First-principles data

ZnBa, film with its surfaces parallel to the (110) planes, around 11 angstroms thick, outermost barium swapped out for zirconium
functional: r2SCAN
electronic DOS in a window of about ±0.2 eV centered on the Fermi energy: 1.060 states/eV per atom

CdZnMg$_{2}$S$_{4}$ [Cm]
functional: PBEsol
v$_{L}$ (polycrystal): 5.227 km/s
aggregate shear-wave velocity V$_{S}$: 2.490 km/s
θ$_{D}$ from the mean sound velocity: 296.8 K

In$_{3}$Hg$_{2}$ZnP$_{3}$S$_{3}$ [Cm]
functional: PBEsol
volume: 24 Å³/atom

Zr$_{3}$HfS$_{4}$Se$_{4}$ [P1], bismuth at the sulfur position (site 2 of 4), substituted fraction x = 1/8
functional: r2SCAN+rVV10
calculated energy gap between occupied and unoccupied states: 0.000 eV